DFT results

Compound	System	Method	Remark	Result
O dangling bond (backed by one Si) with F in place of the O near the interface of SiO2 on Si0.75Ge0.25(001) strained to Si	at a depth of 5.4 Å in amorphous SiO2 from interface 1	HISS	one site in one model; not checked against measurements	ΔE of passivation with F2 and O2 molecular references at EF = E_midgap(Si0.75Ge0.25), negative = exothermic -3.15 eV
an O dangling bond (backed by two Hf) with F in place of the O near the interface of amorphous HfO2 on monolayer MoS2	1.4 Å into the amorphous HfO2 from interface 2	HISS	one site in one model; not checked against measurements	passivation reaction energy (negative if exothermic) exchanging atoms with F2 molecules and O2 molecules (Fermi level at mid-gap of monolayer MoS2) -3.18 eV